[EAM (force field)] W₂CoAg [#25] (remark: without LO-TO splitting): maximum zone-center phonon frequency (no LO-TO splitting) = 199 cm^-1
[r²SCAN+D3(BJ)] C₅H₁₂N₂S [#14] (remark: without LO-TO splitting): maximum zone-center phonon frequency (no LO-TO splitting) = 3365 cm^-1
[HSE06+D3(BJ)] C₁₄H₉I [#62] (remark: without LO-TO splitting): maximum zone-center phonon frequency (no LO-TO splitting) = 3223 cm^-1
[MACE-MPA-0 (machine-learned potential)] MnCoPd₂Pt₈ [#107] (remark: without LO-TO splitting): maximum zone-center phonon frequency (no LO-TO splitting) = 228 cm^-1
[PET-MAD-S 1.6 (machine-learned potential)] ZnGeSe [#156] (remark: without LO-TO splitting): maximum zone-center phonon frequency (no LO-TO splitting) = 180 cm^-1
[MACE-MPA-0 (machine-learned potential)] Cr₂GaN [#166] (remark: without LO-TO splitting): maximum zone-center phonon frequency (no LO-TO splitting) = 434 cm^-1
[MACE-MPA-0 (machine-learned potential)] CoCuAl [#74] (remark: without LO-TO splitting): maximum zone-center phonon frequency (no LO-TO splitting) = 512 cm^-1
[LDA] ScMnFe₂C [#123] (remark: doubtful; without LO-TO splitting): maximum zone-center phonon frequency (no LO-TO splitting) = 701 cm^-1
[PET-OMAD-S+D3(BJ) (machine-learned potential)] C₁₆H₆N₄O₄ [#4], at p = 4.5 GPa (remark: without LO-TO splitting): maximum zone-center phonon frequency (no LO-TO splitting) = 3233 cm^-1
[PBEsol] MgCdSi₂As₄ [#82] (remark: without LO-TO splitting): maximum zone-center phonon frequency (no LO-TO splitting) = 386 cm^-1
[rVV10] C₂H₆N₁₀S₂ [#2], at p = 1.5 GPa (remark: without LO-TO splitting): maximum zone-center phonon frequency (no LO-TO splitting) = 3014 cm^-1
[PBEsol] BaAu₄Bi₄ [#87] (remark: without LO-TO splitting): maximum zone-center phonon frequency (no LO-TO splitting) = 145 cm^-1